DFT results

ωB97M-V//ωB97X-D3(BJ) gives gaseous ZrH(iPr)3 (name: hydridotriisopropylzirconium) a Zr 4d AO contribution to the excess-electron MO (rearranged anion) of 87 %, a H 1s AO contribution to the excess-electron MO (rearranged anion) of 6 %, a share of the molecular orbital holding the rearranged anion's excess electron that falls outside the free atoms' occupied shells of 4 % and an rms radius of the added electron's orbital after rearrangement of the anion of 1.7 Å.